At the HSE06-D3(BJ)//r²SCAN+rVV10 level, the reaction MoOF5* + H2 → MoHOF4* + HF on a-HfO2 slab with 6.7 OH per nm² following the reaction MoF6 → MoF5(ads) + F(ads) (one O migrates from the surface onto Mo during relaxation of the product) (lateral cell area: 1.19 nm²) (remark: not checked against measurements; one patch of a glass that a learned potential made; the precursor's own reaction is doubtful) shows a reaction energy to the adsorbed products, relative to the separated reactants of 0.73 eV, a reaction energy from the separated reactants to the separated products of 1.25 eV, a ΔE_rxn (separated reactants → separated products, surface annealed) of 1.03 eV and an energy of desorption of the volatile product of 0.52 eV.